Molybdenum-site yttrium (Y_Mo) in 2H-molybdenum(IV) sulfide [P63/mmc, hexagonal] was studied in DD-RSH-CAM (remark: this method missed its lab check), where its transition level below conduction band (-1/-2) equals 0.51 eV.

Within r2SCAN, O_i defect in amorphous In-Ga-Zn oxide, cation ratio In:Ga:Zn = 3:1:2 (site hosting a peroxide anion at net defect charge 0, cation–O distances 1.99 Å (Zn), 2.29 and 2.36 Å (both In) for one atom, 2.15 and 2.48 Å (both In) for the other) (remark: a learned potential made the glass; not checked against measurements, and a related check on crystals missed; a single hole may be bound too weakly; one site in one model) is found to have a transition level below conduction band (0/-1) of 0.62 eV, a transition level below conduction band (-1/-2) of 0.66 eV, a transition level above valence band (0/-1) of 0.52 eV and a transition level above valence band (-1/-2) of 0.49 eV.

an O vacancy holding one H in amorphous Al-Sn-Zn oxide (Al:Sn:Zn = 1:2:4) (mean over sites) was studied in HSE06 (remark: a learned potential made the glass; not checked against measurements; the RPA puts such levels lower in energy; some of its traps are shallow in r2SCAN, and may ionise in a larger cell; at some sites another trap is over 1 eV lower), where its transition level below conduction band (+1/-1) equals -0.43 eV and its transition level below conduction band (+1/-1, after any downhill hop at each charge) equals -0.46 eV.

Interstitial hydrogen (H_i) in α-arsenic(III) telluride [C2/m, monoclinic] was studied in HSE06 (remark: a lower state may be missing; spin-orbit coupling matters here, and is left out; this method missed its lab check), where its transition level below conduction band (+1/-1) equals 0.24 eV.

Within HSE06 (relaxed in HSE06), amorphous gallium zinc oxide (Ga:Zn = 5:1 in atomic ratio) with interstitial oxygen (site hosting a peroxo group at defect charge 0, one O having Ga and Zn neighbors at 2.00 and 2.32 Å respectively, its partner two Ga at 1.89 and 1.93 Å) (remark: a learned potential made the glass; not checked against measurements, and a related check on crystals missed; one site in one model) is found to have a transition level below conduction band (0/-1) of 1.61 eV, a transition level below conduction band (-1/-2) of 2.07 eV, a transition level above valence band (0/-1) of 1.76 eV and a transition level above valence band (-1/-2) of 1.30 eV.

interstitial O in amorphous InGaZnO4 of low density (5.53 g/cm³) (at a site where it rests at charge 0 as a peroxide ion, with O bonded to Ga at 1.94 Å, In at 2.19 Å, and O bonded to Ga at 2.02 Å, In at 2.14 Å) was studied in r2SCAN (remark: a learned potential made the glass; not checked against measurements, and a related check on crystals missed; a single hole may be bound too weakly; one site in one model), where its transition level below conduction band (0/-1) equals 0.80 eV, its transition level below conduction band (-1/-2) equals 1.12 eV, its transition level above valence band (0/-1) equals 0.45 eV and its transition level above valence band (-1/-2) equals 0.13 eV.

Cl on O's site in amorphous In-Ga oxide (In:Ga = 2:1) (at an O site originally bonded to Ga at 1.87 Å, Ga at 1.89 Å, In at 2.41 Å, In at 2.47 Å) was studied in HISS (remark: a learned potential made the glass; not checked against measurements; one site in one model; one of its charges may have a lower form; includes a lasting rearrangement of the glass), where its transition level below conduction band (+1/-1) equals -0.65 eV.